{"compound": "Te(101̄0)/CuSbS₂(100) stack", "method": "r2SCAN+rVV10 with HSE06 band edges", "valence-band offset (film minus the substrate) [eV]": 0.54, "conduction-band offset (film minus the substrate) [eV]": -0.68}
{"compound": "W(110) in contact with Ca-terminated CaTiO₃(010) (orthorhombic perovskite structure)", "method": "r2SCAN+rVV10", "remark": "this method failed a lab check: a work of adhesion's change between two substrates", "reversible work per unit area to separate the interface into two free surfaces [J/m^2]": 1.56, "work of adhesion (capped at twice the metal surface energy) [J/m^2]": 1.56, "equilibrium contact angle [°]": 127}
{"compound": "Pt₃Sn(111) in contact with C(001) (diamond structure)", "method": "r2SCAN+rVV10", "interface distance d_int [Å]": 1.96}
{"compound": "KTa₀.₇₅Nb₀.₂₅O₃/LaAl₀.₂₅In₀.₇₅O₃, strained to LaAl₀.₂₅In₀.₇₅O₃ (001)", "method": "a dielectric-dependent hybrid + spin-orbit coupling", "valence-band offset (first layer minus the second layer) [eV]": 0.011, "theoretical band gap E_g of the first layer [eV]": 3.341, "theoretical band gap E_g of the second layer [eV]": 5.284}
{"compound": "TiSi on top of CdZnTe₂(001)", "method": "r2SCAN with HSE06 band edges", "remark": "this method failed a lab check: a barrier's change between two contacts on one III–V crystal; this method failed a lab check: a barrier's change between two nitrides or other such compounds on Si or Ge", "E_c − E_F at the interface [eV]": 0.81, "E_F − E_v at the interface [eV]": 0.67}
{"compound": "In0.5625Al0.4375As/Zn0.5625Cd0.4375Se on InP(110)", "method": "HSE06 + spin-orbit coupling", "valence-band offset (first layer minus the second layer) [eV]": 0.734, "theoretical band gap E_g of the first layer [eV]": 1.299, "theoretical band gap E_g of the second layer [eV]": 1.759}
{"compound": "Pm-3m BaSnO3(100) on Fm-3m CaO(100)", "method": "r2SCAN+rVV10 with HSE06 band edges", "valence-band offset (film minus the substrate) [eV]": -0.67, "conduction-band offset (film minus the substrate) [eV]": -3.40}
{"compound": "In in place of Si at the interface of SiO2 on Si(110), graded model", "system": "0.8×10¹⁴ per cm²", "method": "DFT (r2SCAN)", "remark": "an idealized interface; this method failed its lab check", "interface segregation energy E_seg with respect to bulk Si [eV]": -0.41}
{"compound": "ZrAg on top of O-terminated diamond(100)", "method": "r2SCAN with HSE06 band edges", "remark": "this method failed its lab check", "E_c − E_F at the interface [eV]": 3.15, "E_F − E_v at the interface [eV]": 2.14}
{"compound": "amorphous Zr0.8Y0.2O1.63N0.18 on GaN", "method": "DFT (r2SCAN)", "remark": "a learned potential made the glass", "dielectric layer mass density [g cm⁻³]": 5.250, "insulator's high-frequency relative permittivity ε_∞": 4.715}
{"compound": "Er₅Si₃ on top of Si(100), with segregated Sr", "method": "r2SCAN with HSE06 band edges", "remark": "this method failed its lab check; 4f levels left out", "E_c − E_F at the interface [eV]": 0.36, "E_F − E_v at the interface [eV]": 0.76}
{"compound": "SrNbO₃(010)/Ga(111)", "method": "r2SCAN+rVV10", "work per unit area to separate the interface into two free surfaces [J/m^2]": 1.29, "minimum interfacial distance [Å]": 3.13, "contact potential difference V_CPD [eV]": -2.01}